First-principles data

Compound  Symmetry  Method  Average volume per atom [A^3/atom]
FeSi4P4  P1  DFT-PBEsol  15.6
cubic Ti-V-Mo compound TiV2Mo  Fm-3m  DFT-r2SCAN  14.6
monoclinic Ge1 O6 Si2  C2  rigid-ion Morse (force field)  13.7
Sc3RhNi2Si3  Amm2  DFT-PBEsol  14.7
monoclinic sodium gold chloride Na5AuCl4  C2/m  DFT-HSE06  23.7
orthorhombic sodium gold cobalt oxide NaAu3Co4O8  Imm2  DFT-r2SCAN  10.9
monoclinic titanium zirconium nitride TiZr2N  C2/m  SevenNet-l3i5 (machine-learned potential)  16.9
LaH2Br  C2/m  r2SCAN+D3(BJ)  18.5